monoclinic Br2 I4 Na1 U1 (space group C2) was studied in HSE, where its largest absolute integrated magnetization in any U atomic sphere equals 1.28 Bohr magnetons. Within r²SCAN, trigonal Ag2 Ca3 Ge1 (space group P-3m1) is found to have an electronic density of states at the Fermi level N(EF) of 0.33 per eV per atom. orthorhombic Cu1 O9 P3 (space group P212121) was studied in r2SCAN shifted to the HSE06 gap, where its refractive index na at 589 nm equals 2.12, its refractive index along the b axis at 589 nm equals 2.11 and its n (E ∥ c, λ = 589 nm) equals 2.05. monoclinic Ag1 Br6 K1 Mn2 (space group C2/c) was studied in r2SCAN+U+rVV10, where its net magnetic moment μ equals 0.00 μB/atom. KCoB4O6F3 (space group P21/c) was studied in r2SCAN+U, where its number of electrons in occupied 2p states per O atom equals 5.0, its normalized first moment of the occupied O 2p projected density of states about the VBM equals -3.96 eV, its number of electrons in occupied 2p states per F atom equals 5.6 and its normalized first moment of the occupied F 2p projected density of states about the VBM equals -4.26 eV. orthorhombic Ag1 Bi3 Cl2 O4 (space group Amm2) was studied in r²SCAN, where its minimum Bi–O interatomic distance equals 2.22 Å, its minimum Ag–O interatomic distance equals 2.49 Å and its minimum Ag–Cl interatomic distance equals 3.13 Å. Within r²SCAN, CuGe12Si16P3 (space group P1) is found to have a valence-band separation Ev1 − Ev2 of 0.03 eV. Within r²SCAN, tetragonal Au3 Hf2 Ru1 (space group P4mm) is found to have a mean net atomic charge of Hf from Bader analysis of 1.80 e, a mean net atomic charge of Ru from Bader analysis of -0.81 e and a mean net atomic charge of Au from Bader analysis of -0.93 e. Within HSE, tetragonal Ca1 Cd2 F8 Sr1 (space group I-4m2) is found to have a computed direct band gap of 6.50 eV and a computed electronic band gap Eg with SOC included of 6.47 eV. Within r2SCAN+rVV10, triclinic C14H12O4S8 (space group P-1) is found to have an average Bader volume per C atom of 8.3 Å³, an average Bader volume per H atom of 6.4 Å³, an average Bader volume per O atom of 13.8 Å³ and an average Bader volume per S atom of 25.0 Å³. tetragonal Ag1 Ge2 La1 Pd1 (space group I-4m2) was studied in r²SCAN, where its bare Drude plasma energy equals 5.19 eV, its minimum unscreened plasma energy over polarizations equals 4.60 eV, its lowest plasmon energy equals 13.54 eV, its solar absorptance of an opaque sample equals 46 %, its visible transmittance T_vis at a film thickness of 10 nm equals 34 % and its spectral width of the hyperbolic regime equals 0.00 eV. Within r2SCAN+rVV10, orthorhombic Ba1 Mg1 Sb2 Sn1 (space group Cmc21) is found to have a modulus of rigidity of 19.6 GPa, an E of 49.2 GPa, a Poisson's ratio of 0.26, a theoretical density of 5.30 g cm⁻³, a bulk modulus of 31.2 GPa and an elastic anisotropy index Aᵁ of 0.91. Within r2SCAN+U, orthorhombic Mg1 Mo1 O4 Zn1 (space group Imma) is found to have an average Bader volume per Mg atom of 4.5 Å³, an average Bader volume per Zn atom of 10.9 Å³, an average Bader volume per Mo atom of 10.3 Å³ and an average Bader volume per O atom of 13.1 Å³. cubic ordered Ta0.5Nb0.5Fe2 (space group F-43m) was studied in r²SCAN, where its 450 nm reflectance equals 57 %, its 550 nm reflectance equals 59 %, its 633 nm reflectance equals 61 % and its 650 nm reflectance equals 61 %. orthorhombic C7H8N2O3 (space group Pnma) was studied in r2SCAN+rVV10, where its mean net atomic charge of C from Bader analysis equals 0.27 e, its mean net atomic charge of H from Bader analysis equals 0.18 e, its mean net atomic charge of O from Bader analysis equals -0.76 e and its mean net atomic charge of N from Bader analysis equals -0.53 e. CH3KO4S (space group P21/c) was studied in r2SCAN+rVV10, where its enthalpy of formation equals -1.18 eV per atom.